Within PBEsol+D3, the (010) facet of MgCd₃S₄ (space group P2₁/m) (3.8 Å thick film) is found to have a CBM depth below vacuum of 4.09 eV.
The (100) surface of LiBeAs (space group P4/nmm) (14.9 Å film) was studied in PBE, where its CBM depth below vacuum equals 2.91 eV.